## Mg2PBr (R3m, #160), ε_biax = -3% in the (11-20) plane, all other strains zero
HSE06@PBE results
calculated band gap: 1.10 eV